crystal  symmetry  case  method  remark  result
the reaction Ni(dmap)2* → Ni(dmap)* + dmap* on Al/Ni-terminated NiAl(110) precovered with 21.9 Ni per nm²  -  1.64 nm² cell, dmap: 1-dimethylamino-2-propoxide  harmonic transition-state theory on optB88-vdW//rev-vdW-DF2  the same calculation in rev-vdW-DF2 missed its lab check on clean surfaces' barriers; the program warned about an electronic state; DFT didn't follow the whole path; may be too fast, as any rise to the separated fragments isn't counted  log10 of the forward rate constant in s⁻¹ at 200 °C 9.9; log10 of the forward rate constant in s⁻¹ at 300 °C 10.5; log10 of the forward rate constant in s⁻¹ at 400 °C 10.9; log10 of the reaction probability per incident gas molecule at 300 °C 0.0
In-Ga-Zn oxide (amorphous, 4:2:3 metal atomic ratio)  -  O atom (bonded to 1 In, 1 Ga and 2 Zn; 3.41 Å from the defect) at interstitial H (charge +1; as a hydroxyl; nearest metals In at 2.6 Å, In at 2.7 Å, In at 2.8 Å, In at 2.9 Å and Ga at 3.1 Å)  DFT (r2SCAN)  not checked against measurements; a learned potential made the glass; without the cell's charged background, about 0.2 eV higher per unit of positive charge; with the core hole its sign may differ  initial-state O 1s core-level binding energy shift relative to the O average in the defect-free film 0.15 eV; initial-state O 1s core-level binding energy shift relative to the same atom in the defect-free structure 0.09 eV
HfO2  Pca21  F on O's site next to Ti on Hf's site, charge +2, spin 1/2, on the O site with 3 Hf at a mean 2.10 Å, about C1 symmetry, nucleus: Hf with 7 O at 2.02 to 2.33 Å, 2.33 Å from the atom with the most spin  r²SCAN on HSE06 geometries  the electron may be partly the host's own  atomic spin population (Voronoi partitioning) -0.004 electrons
single Si vacancy in the near-interface region of SiO$_{2}$ on (111)-oriented Si  -  Si side of interface 1, 4.9 Å in, site bound to 4 Si  hybrid DFT (HSE06)  one site in one model; this method missed its lab check  Fermi contact coupling of 29Si at the atom carrying the most spin, charge state +1 -188.2 MHz
the reaction AlI3* + CuI* → AlI4* + Cu* on Al/Cu-terminated θ-CuAl2(101)  -  -  harmonic transition-state theory on rev-vdW-DF2  this method missed its lab check on barriers; further bonds break past the saddle  log10 of the forward rate constant in site⁻¹ s⁻¹ at 200 °C and unit coverages 4.0; log10 of the forward rate constant in site⁻¹ s⁻¹ at 300 °C and unit coverages 5.6; log10 of the forward rate constant in site⁻¹ s⁻¹ at 400 °C and unit coverages 6.7; log10(k$_{rev}$/s⁻¹) at 300 °C, per site at unit coverages 13.1
antiparallel bilayer of CdI2-type ZnBr2 on GaSe in AbbA CbA stacking  -  site order bottom to top, uppercase = anion, coherently strained layers  DFT (LDA)  not checked against measurements  relative energy ΔE referenced to AbbA BaC stacking 0.11 meV per unit cell; d$_{int}$ (distance between the layers' facing atomic planes) 3.124 Å; out-of-plane potential difference (top minus bottom, in vacuum) 107.8 mV; rigid-layer shear mode frequency 14.0 1/cm; layer-breathing phonon frequency with the layers treated as rigid 26.0 1/cm
cleavage of hydrogen from surface-bound CH$_{3}$NH$_{2}$, with CH$_{3}$NH and H both staying adsorbed, on Mo$_{5}$Si$_{3}$(110) terminated by silicon  -  -  rev-vdW-DF2  this method missed its lab check  barrier height from the adsorbed reactant to the transition state 0.78 eV; E$_{a}$,app (from the gas-phase reactant) -0.31 eV
gas-phase dissociative ionization e⁻ + NbCl5(OMe2) → NbCl4(OMe2) + Cl⁺ + 2 e⁻  -  -  PBE0-D3(BJ)//ωB97X-D3(BJ)  not checked against measurements  thermodynamic threshold energy at 0 K 15.81 eV
Zn2SnO4 (P4122) with Mo on 6.25% of the Sn sites (7.7×10²⁰ cm⁻³)  -  periodic array of neutral dopants, at the undoped r2SCAN lattice, no spin-orbit coupling  LAK on r²SCAN geometries  not checked against measurements  CB group velocity divided by that of the pristine host, corrected for supercell folding and taken at the level one electron per impurity atom would reach 0.98; spectral weight of the unfolded conduction band at the level corresponding to one electron per dopant 97 %; proportion of conduction-band wavefunction weight on Mo sites at E$_{F}$ assuming one electron per dopant 0.7 %; projection of the pristine host conduction band onto the atom the dopant replaces, at the Fermi energy assuming one electron per dopant 1.4 %
GaSb  F-43m  Be on Ga's site at the Ga core of the 90° Shockley partial, Burgers vector 1/6⟨112⟩, line along ⟨110⟩, glide plane (111), core structure: glide set, with the double-period reconstruction, one defect per 17.3 Å of line  dielectric-dependent r²SCAN hybrid on r²SCAN geometries  the same calculation in r2SCAN missed its lab check in Si; only the best place tried, as it's hardly bound or is repelled; includes the potential of a charged line, which depends on the cell; an electronic state is unsure  defect–dislocation interaction energy at defect charge q = -1, with attraction counted as positive -0.19 eV
H interstitial in amorphous In-Mg-Zn-O (In:Mg:Zn = 3:1:2)  -  q = -1, H–Zn = 1.68 Å, H–In = 1.78 Å, nearest O at 2.42 Å from H  DFT (r2SCAN)  a learned potential made the glass; this method's wavenumbers just missed their lab check  highest harmonic wavenumber of H 1762 1/cm; net Bader charge of H -0.40 e
Pt at the Σ19 (116)[1-10] symmetric tilt grain boundary in bcc Mo  -  one solute atom per 0.61 nm²  DFT (r2SCAN)  this method missed its lab check  energy change on moving the solute from a substitutional site in bulk Mo to the most stable segregation site -1.62 eV
BN  F-43m  Mg on B's site, in its lowest form at each charge  HSEsol  not checked against measurements  lowest principal elastic dipole moment at charge 0 (positive sign: defect expands the lattice) 21.5 eV; P$_{2}$ (q = 0), elastic dipole tensor eigenvalue with P$_{1}$ ≤ P$_{2}$ ≤ P$_{3}$ (positive for expansion) 26.9 eV; largest principal value of the elastic dipole tensor in charge state 0 (positive for lattice expansion) 26.9 eV
tetragonal-phase Hf$_{0.5}$Zr$_{0.5}$O$_{2}$ (P42/nmc) with substitutional nitrogen on 3.12% of the anion sublattice and 1.56% of oxygen sites left empty as compensating vacancies  -  coherent with the (111) plane of the polar phase at -2% biaxial strain, in its own most stable orientation, one SQS supercell (Hf$_{16}$Zr$_{16}$O$_{61}$N$_{2}$)  DFT (r2SCAN)  the same calculation in r2SCAN+rVV10 missed its lab check; the tetragonal cell has distorted in this method  total energy relative to the ferroelectric orthorhombic (Pca2_1) film 3.6 meV per formula unit
amorphous InGaZnO$_{4}$ with a low mass density of 5.24 g cm⁻³  -  O atom (neighbours In at 2.09 Å (which has 6 O), In at 2.11 Å (3 O), In at 2.12 Å (5 O); 3.29 Å from the defect) at an O vacancy holding one H (charge 0; as H on metal; the missing O was bonded to 1 In and 2 Zn; nearest metals Zn at 1.6 Å, Zn at 2.0 Å, In at 2.1 Å, Zn at 3.8 Å and In at 4.0 Å)  LAK on r²SCAN geometries  not checked against measurements; a learned potential made the glass; it may ionize in a larger cell; this form is never the stable one in HSE06  ¹⁷O isotropic hfcc -88.0 MHz; ¹⁷O HFC tensor principal value of least magnitude -79.0 MHz; ¹⁷O hyperfine coupling A$_{yy}$ (intermediate-magnitude principal value) -79.0 MHz; largest-magnitude principal value of the ¹⁷O hyperfine tensor -107 MHz
zinc-blende InP  F-43m  N on P's site next to P on In's site, in its lowest form at each charge  DD-r²SCAN  -  lowest principal elastic dipole moment at charge 0 (positive sign: defect expands the lattice) -18.5 eV; P$_{2}$ (q = 0), elastic dipole tensor eigenvalue with P$_{1}$ ≤ P$_{2}$ ≤ P$_{3}$ (positive for expansion) -18.5 eV; largest principal value of the elastic dipole tensor in charge state 0 (positive for lattice expansion) 0.7 eV
(0001) slab of GaN in the wurtzite structure between the SrO faces of shorted SrNbO$_{3}$(001) electrodes  -  film thickness 8 cation planes, cubic perovskite SrNbO$_{3}$ electrodes strained to the film, sharp interfaces, single domain  LDA on r²SCAN+rVV10 geometries  the same calculation in r2SCAN+rVV10 missed its lab check; an electrode reconstructed; carriers spilled into the film in r2SCAN+rVV10, so barriers and fields reflect a pinned band edge, not the interface; includes any change in the interface's bonding  change in electron barrier height on polarisation reversal (pointing away from the electrode minus towards it) 2.52 eV
O/Ir(111) at θ = 1/4 ML, fcc hollow sites, (2×2)  -  band of the rock of CH2 bonded to two C (mixed with the rock of CH3 bonded to C; the lower in wavenumber of 2 such; one mode per cell) at the reacting site after the step Ru(EtCp)2 → C14H17Ru* + H* (Ru(EtCp)2 dissociates at a C-H bond of an ethyl's CH3), slab model with a cell area of 1.0 nm²  r²SCAN+rVV10  the product may have lower forms  contribution of the assigned motion to the band 51 %
hydroxylated anatase TiO2(001), with 4.7 terminal OH per nm²  -  Si atom (bonded to C and 3 Cl, and to O of the surface) of intact adsorbed Si(nPr)Cl3, coverage 0.78 per nm²  HSE06 ΔSCF on r²SCAN+rVV10 geometries  its lab check passed, but had no case like this; the real surface's full reconstruction is left out  Si 2p3/2 BE (vs. E$_{vac}$ of the adsorbate-free surface, one-point calibration to experiment) 108.03 eV
O_i in a-In-Zn-O (In:Zn = 2:1)  -  at a site where it rests at charge 0 as a peroxide ion, with O bonded to In at 2.16 Å, In at 2.36 Å, In at 2.43 Å, In at 2.57 Å, and O bonded to In at 2.20 Å, In at 2.31 Å, Fermi level at the conduction band minimum, against ½O2  DD-PBE0  a learned potential made the glass; not checked against measurements, and a related check on crystals missed; one site in one model; includes a lasting rearrangement of the glass  formation energy at charge 0 0.94 eV
single-layer SnS-type Ge$_{2}$STe with upper Ge/S and lower Ge/Te atoms  -  relaxed from a polar start  DFT (PBEsol)  not checked against measurements; the polarization's branch is taken from another method; another form is lower than the polar one  2D electric polarization in the plane of the sheet 355 pC/m; effective charge per metal atom averaged over the polar displacement 5.3 e
H_fcc/Ru(0001) at θ_H = 1  -  N atom (bonded to 2 C and Al) of intact adsorbed Al(NMe2)3, coverage 0.99 × 10¹⁴ cm⁻²  PBEsol ΔSCF on r²SCAN+rVV10 geometries  not checked against measurements; a bond of the surface opens; the hole is probably overscreened in this small cell  core-level N 1s binding-energy shift (relative to N bonded to 2 C and Al in gaseous Al(NMe2)3, after adding the adsorbate-free surface's work function) -1.08 eV
a shorted capacitor of polar (Pca21) Hf0.5Zr0.5O2 (001) between RuAl(110) electrodes  -  8 cation planes thick, ordered alloy, CsCl-type RuAl strained to fit the film, abrupt single-domain model, polarization counted from cubic fluorite, with 1 O added for each outermost cation at its top interface, polarized away from the top interface  spin-polarized r²SCAN+rVV10 on geometries relaxed without spin  not checked against measurements; an electrode reconstructed; includes any change in the interface's reconstruction  relative formation energy ΔE$_{f}$ (stoichiometric interface as zero, O$_{2}$ reservoir at 0 K, uncorrected) -3.63 eV per O added
carbon substituting for oxygen together with added hydrogen near the amorphous Al$_{2}$O$_{3}$/amorphous InGaZn$_{4}$O$_{7}$ interface  -  d$_{int}$ = 6.6 Å (in a-InGaZn$_{4}$O$_{7}$, from interface #1)  hybrid DFT (HSE06)  one site in one model; a nearby site is lower; a lower state of another sort isn't counted; includes a wider rearrangement of the stack; an unsure charge correction; the passivant doesn't stay bonded at the defect; its depth differs with its charge; not checked against measurements  ΔE$_{pass}$ relative to H$_{2}$ molecules, E$_{F}$ at mid-gap of a-InGaZn$_{4}$O$_{7}$ (negative = exothermic) -1.46 eV